Calculated properties

bixbyite indium oxide (Ia-3), interstitial Mg (Mg_i), q = +2 by HSE06 hybrid DFT -> distance from Mg to In (the 2nd to 4th nearest In) 2.66 Å, stretching force constant between Mg and In (the 2nd to 4th nearest In) 5.8 eV/Å²